Simulation summary

PBE0-D3(BJ) gives the gas-phase reaction TaI3 → TaI2 + I an interatomic distance from tantalum to the iodine atom of the leaving ligand in the reactant of 2.622 Å, an overall Wiberg-Mayer bond order between the leaving ligand and the rest of the complex of 1.11, a relaxed bond force constant k_relaxed for the bond that dissociates of 153 N/m, a Bader fragment charge of the leaving ligand before dissociation of -0.48 e and an electronic bond dissociation energy without fragment relaxation of 368 kJ mol⁻¹.
r2SCAN+rVV10 predicts that a freestanding (001)-oriented monoclinic HfO2 (P21/c) thin film with a thickness of 6 cation layers (1 O replaced by 2 Cl apiece on each surface per 26 Å² cell) (remark: the same calculation in HSE06 missed its lab check; the k-mesh can miss a band edge) has a depth of the bulk valence band maximum below the average of the two surface vacuum levels of 8.39 eV.